Calculated properties

[DFT-r2SCAN] H impurity at the bcc-Mo Σ19(116)[1-10] STGB, most stable site, one solute atom per 0.61 nm²: d_min(H-Mo) at the H solute = 1.95 angstrom, net Bader charge of the H solute = -0.54 e, V_Voronoi of the H solute = 11.9 Å3